When an O atom (bonded to 2 Ga and 1 Zn at 1.86 to 1.94 Å) in a-Ga-Zn-O (cation ratio Ga:Zn = 2:1) (defect-free, quenched sample 5) is calculated with r²SCAN (remark: such values missed their lab check; a learned potential made the glass), the quadrupole coupling C_Q of ¹⁷O is 5.97 MHz and the field-gradient asymmetry η is 0.53.